r2SCAN run on La6AgSn [I4/mmm] finished: reflectance at 450 nm = 61 %, reflectance at 550 nm = 66 %, reflectance at 633 nm = 66 %, reflectance at 650 nm = 66 %
r2SCAN shifted to the HSE06 gap run on Li2BaHfS4 [I-42m, tetragonal] finished: long-wavelength refractive index = 2.15, electronic part of the relative permittivity (ε_el) = 4.63, refractive index at a wavelength of 589 nm = 2.24, birefringence in the long-wavelength limit = 0.015, double refraction for 589 nm light = 0.018, V_d = 18
r2SCAN run on Ce2Pa2O7 [Fd-3m, cubic] finished: magnetization M = 0.00 μ_B/atom
r2SCAN run on Mg8Sb [I4/mmm] finished: ρλ product along the least favorable axis = 13.9 ×10⁻¹⁶ Ω m²
r2SCAN run on forsterite (Mg2SiO4) finished: shear modulus = 83.8 GPa, elastic modulus = 208 GPa, Poisson ratio = 0.24, crystal density = 3.23 g/cc, inverse volume compressibility = 130 GPa, universal anisotropy factor A_U = 0.21; vs observed: shear modulus 81.1 GPa (α, olivine, ultrasonic), Young's modulus 201 GPa (orthorhombic, 293 K, polycrystal average from single-crystal data), Poisson's ratio 0.238 (300 K, isotropic average from elastic moduli), density 3.2136 g/cm³ (olivine, 298 K, X-ray diffraction), bulk modulus 128 GPa (orthorhombic, polycrystal, 293 K)
r2SCAN run on YbO2 [C2/m, monoclinic] finished: effective electron mass in the b direction = 15 m₀, effective electron mass at 2° to the a direction = 30 m₀
r2SCAN run on V6CrAl [Pm-3, cubic] finished: volume-specific absorption cross-section σ_abs/V of a small sphere in H₂O (400–700 nm) = 11 μm²/μm³, volume-specific absorption cross-section σ_abs/V of a small sphere in H₂O (700–1350 nm) = 3.1 μm²/μm³
r2SCAN run on Rb3NiO2 [P41212, tetragonal] finished: first-neighbor distance r(Ni–O) = 1.76 Å, first-neighbor distance r(Rb–O) = 2.71 Å
r2SCAN+U run on CuMg2Ta2O8 [C2/c, monoclinic] finished: saturation magnetization = 0.081 T
r2SCAN+rVV10 run on As2SeS2 [R-3m, rhombohedral] finished: electron occupation of the 4s subshell per arsenic atom = 1.9, centroid of the occupied As 4s PDOS (E_VBM = 0) = -10.30 eV, electron occupation of the 4p subshell per arsenic atom = 2.6, electron occupation of the 4p subshell per selenium atom = 4.4, centroid of the occupied Se 4p PDOS (E_VBM = 0) = -2.92 eV, electron occupation of the 3p subshell per sulfur atom = 4.3
r2SCAN+U run on CdVO3 [Pnma, orthorhombic] finished: average spin moment m_s per V site including the moments it induces = 1 μ_B
r2SCAN+rVV10 run on ordered Sb2Se2.25S0.75 [P-1, triclinic] finished: m_e*[100] = 0.18 m₀, effective mass of electrons (5° from the normal to the a–c plane) = 1.1 m₀, m_e* (5° from c*) = 3.1 m₀
r2SCAN run on Ba5TaN5 [Pbcm, orthorhombic] finished: effective electron mass in the b direction = 0.42 m₀, conduction-band effective mass along c = 0.53 m₀, m_e*[100] = 0.64 m₀
r2SCAN+U run on CaV2O5 [Cmcm] finished: electron occupation of the 3d subshell per vanadium atom = 3.0, centroid of the occupied V 3d PDOS (E_VBM = 0) = -3.60 eV, electron occupation of the 2p subshell per oxygen atom = 4.9, centroid of the occupied O 2p PDOS (E_VBM = 0) = -4.00 eV
r2SCAN run on HfCo2Pd [P4/mmm, tetragonal] finished: electron occupation of the 5d subshell per hafnium atom = 3.1, barycentre of the filled part of the Hf 5d band referenced to the Fermi energy = -3.14 eV, electron occupation of the 3d subshell per cobalt atom = 7.8, barycentre of the filled part of the Co 3d band referenced to the Fermi energy = -2.10 eV, electron occupation of the 4d subshell per palladium atom = 9.2, barycentre of the filled part of the Pd 4d band referenced to the Fermi energy = -4.17 eV
r2SCAN run on β-RbNdMo2O8 finished: elastic tensor component C11 = 84.2 GPa, elastic tensor component C12 = 19.8 GPa, elastic tensor component C13 = 29.8 GPa, elastic tensor component C22 = 29.6 GPa, elastic tensor component C23 = 21.5 GPa, elastic tensor component C33 = 64.6 GPa
r2SCAN+rVV10 run on (C12H10O4N2)Cl2 [C2, monoclinic] finished: pressure coefficient of the band gap dE_g/dP = -109 meV/GPa, calculated volumetric deformation potential of the energy gap = 1.68 eV, calculated a_V (lowest direct gap) = 1.57 eV, inverse volume compressibility = 15.3 GPa
r2SCAN run on Ca4HfTa3N8 [R-3m, rhombohedral] finished: L* value = 47, a* value = 8, b* = -13, CIELAB chroma C* = 15
HSE06 run on Na2InNpCl6 [R3, rhombohedral] finished: calculated lowest direct bandgap = 3.76 eV
r2SCAN+rVV10 run on CsAuBrCl2 [I4/mmm] finished: mean Cs Bader volume = 38.7 Å³, mean Au Bader volume = 20.6 Å³, mean Br Bader volume = 34.8 Å³, mean Cl Bader volume = 29.7 Å³
r2SCAN+rVV10 run on C14H18N4 [Pc, monoclinic] finished: crystal density = 1.32 g/cc
r2SCAN run on Zr4NiSn [P4/mcc, tetragonal] finished: average partial charge on zirconium by Bader partitioning = 0.81 e, average partial charge on nickel by Bader partitioning = -1.84 e, average partial charge on tin by Bader partitioning = -1.42 e
r2SCAN run on Sc4Pt5Zn [P4/mmm, tetragonal] finished: D(E_F) with spin-orbit interaction = 0.49 per eV per atom, cohesive energy including spin-orbit coupling = 5.48 eV/atom
r2SCAN+rVV10 run on BiPt4Te8 [R-3m] finished: energy width ΔE of the hyperbolic window = 0.00 eV, mean imaginary part of the interband dielectric function from 800 to 2500 nm = 30